First-principles data

PbFe2ZrO6 (R32); HSE06 hybrid DFT; calculated electronic band gap 1.9 eV
NbB2 (P6/mmm), on the lattice of WB2; r²SCAN+SOC; DOS within ~0.2 eV of E_F 0.323 states/eV per atom